Computed values

Crystal; System; Theory; Remark; Result
a free-standing (010) film of 6 cation layers cut from polar orthorhombic (Pca21) HfO2; polar axis c, at +1.5% biaxial strain, bare; r2SCAN+rVV10; "the same calculation in HSE06 missed its lab check; it may have no barrier to the lower form; only metastable; the k-mesh can miss a band edge"; mean bulk-based ionization potential (IP) of the top and bottom surfaces 7.95 eV
M-phase (P21/c) ZrO2 (001) film with 6 layers of metal ions and vacuum on both sides; H2O coverage of 4 per 27 Å² on each side; r2SCAN+rVV10; "not checked against measurements; some molecules are loosely bound and turn easily; sensitive to the arrangement of H; the k-mesh can miss a band edge"; "ionisation energy I (mean of top and bottom faces) 6.89 eV; electron affinity E_vac − EC (avg. of both sides) 2.66 eV; calculated band gap (counting any surface states) 4.23 eV"